First-principles data

the first transition state in the aqueous cleavage of the Ge-O bond of Ge(OH)3-OSiH3 (a cluster model of SiGe's oxide) by HO2⁻ (keeping its O-O bond) (3 further explicit waters, etchant at 1 mol/L, associative path; at this point: Ge-O forms) was studied in ωB97M-V/SMD//B3LYP-D4, where its Ge-O Wiberg bond order (bond to the leaving group) equals 0.69, its intrinsic atomic orbital charge on the central Ge equals 1.74 e, its intrinsic atomic orbital charge on the leaving O equals -1.00 e and its Ge-O Wiberg bond order (forming bond) equals 0.09.